Mg2CdZn3O6 [P3m1] by MACE-MPA-0 (machine-learned potential) -> formation energy -1.88 eV per atom
TaHf5 [P-62m] by DFT-PBEsol -> formation energy 0.09 eV per atom
GdYSi4 [I-4m2] by DFT-PBEsol -> formation energy -0.65 eV per atom
RuVO4 [Cmmm] by AM05 (remark: doubtful: it includes the strain energy of another functional's geometry) -> formation energy -1.86 eV per atom
HfWO5 [Pmn2_1] by DFT-r2SCAN (remark: doubtful: it includes the strain energy of another functional's geometry) -> formation energy -2.86 eV per atom
Eu2CrMnAs4 [Imm2] by DFT-PBE (remark: doubtful) -> formation energy -0.73 eV per atom
Sr2GeTe3 [P-3m1] by SevenNet-0 (machine-learned potential) -> formation energy -1.15 eV per atom
ZrTiGe2 [Pmn21] by vdW-DF-C09 -> formation energy -0.75 eV per atom